Simulation summary

DFT-PBEsol run on rutile-type RuO₂, uniaxially strained by +2.25% along [110] finished: mean transverse strain = -0.371 %
DFT-PBEsol run on GaBP₂ in P-4m2 finished: shear modulus (Hill average) = 83.97 GPa, Young's modulus (Hill average) = 203.3 GPa, elastic constant C11 = 234.2 GPa, elastic constant C12 = 34.64 GPa, elastic constant C13 = 72.45 GPa